| Compound | Space group | System | Theory | Remark | Result |
|---|---|---|---|---|---|
| Pt5Mn | Cmmm, #65 | - | DFT-r2SCAN | - | V/N 15.1 Å3/atom |
| SnLaZn | P4/nmm, #129 | using the MgLaSn cell parameters | DFT-HSE06 | - | theoretical energy gap 0.00 eV |
| CuInSnTe4 | I-4 | - | DFT-PBEsol | - | V/N 31.9 Å3/atom |
| Rh3NbTi2 | P4/mmm, #123 | - | SevenNet-l3i5 (machine-learned potential) | - | frequency of the lowest Γ-point optical mode (negative values denote imaginary frequencies) -58.19 cm⁻¹ |
| Zn4ScY | C2/m, #12 | using the YScAg4 cell parameters | DFT-PBEsol | without LO-TO splitting | highest phonon wavenumber at q = 0 (without LO–TO splitting) 209 cm⁻¹ |
| AlGa2PAs2 | Cm, #8 | - | DFT-PBEsol | - | V/N 21.8 Å3/atom |
| InAl2Se3 | C2/m | - | r2SCAN+D3(BJ) | - | V/N 26.7 Å3/atom |
| ScTiW4 | F-43m | - | PET-OMAD-S (machine-learned potential) | without LO-TO splitting | highest phonon wavenumber at q = 0 (without LO–TO splitting) 282 cm⁻¹ |
| SnCaCu2SSe3 | Cm, #8 | - | MACE-MPA-0 (machine-learned potential) | without LO-TO splitting | highest phonon wavenumber at q = 0 (without LO–TO splitting) 304 cm⁻¹ |
| LaY2Cu3O6 | C2/m | - | DFT-r2SCAN | - | E_mix (ref. YCuO2 and LaCuO2, both R-3m) 8.990 meV/atom |
| rocksaline MoMgN2 | - | (10-10) biaxial strain, ε = +4.5% | DFT-PBEsol | - | strain energy Es 62.53 meV/atom; mean in-plane stress (negative in compression) 21.39 GPa |
| Cs2SiCl5Br | I4mm, #107 | using the Cs2GeCl5Br cell parameters | DFT-HSE06 | - | theoretical smallest direct gap 4.156 eV |
| Ru2HfGe | P4/mmm, #123 | using the TiRu2Ge cell parameters | DFT-r2SCAN | - | theoretical energy gap 0.00 eV |
| SnAlCuSe4 | I-4, #82 | (001) in-plane biaxial strain of +2%, no out-of-plane cell relaxation | DFT-r2SCAN | - | strain energy Es 4.899 meV/atom; mean in-plane stress (negative in compression) 1.486 GPa |
| KFrBrCl | P2/m, #10 | - | r2SCAN+D3(BJ) | doubtful | mh* (harmonic average over directions) 1.502 m0 |
| GaAl6N3As4 | R3m, #160 | - | GAM | - | V/N 17.9 Å3/atom |
| nickel monotelluride | R-3m, #166 | -2% [1-100] uniaxial strain | HSE12s+SOC | - | density of states within about 0.2 eV of the Fermi energy 0.526 states/eV per atom; Fermi velocity averaged over the Fermi surface 6.420 10⁵ m/s |
| Al8P5Sb3 | Pm, #6 | - | DFT-PBEsol | - | mh* (harmonic average over directions) 0.308 m0; G_VRH 35.84 GPa; Young's modulus (Voigt–Reuss–Hill average) 92.07 GPa; ν (Hill average) 0.284; hardness (Vickers, empirical estimate) 5.412 GPa |
| Sc4AsSb2Bi | P2/m | - | DFT-PBEsol | - | V/N 23.7 Å3/atom |
| CdMg2C3N6 | C2/m, #12 | - | HSEsol | - | theoretical energy gap 4.13 eV |
| Sc2AlN3 | C2/m | +1.5% shear strain between [010] and [100] | DFT-r2SCAN | - | frequency of the lowest Γ-point optical mode (negative values denote imaginary frequencies) 73.77 cm⁻¹ |
| TiW2SiC4 | P3m1, #156 | (0001) biaxial strain, ε = +2% | DFT-PBEsol | - | density of states within about 0.2 eV of the Fermi energy 0.468 states/eV per atom; strain energy Es 8.848 meV/atom; mean in-plane stress (negative in compression) 5.749 GPa |
| ZnRhZr2 | Fm-3m, #225 | - | PET-OMAD-S (machine-learned potential) | - | frequency of the lowest Γ-point optical mode (negative values denote imaginary frequencies) 17.37 cm⁻¹ |
| CdZn2Se2Te | Cmc21, #36 | - | DFT-HSE06 | - | formation energy -0.74 eV/atom |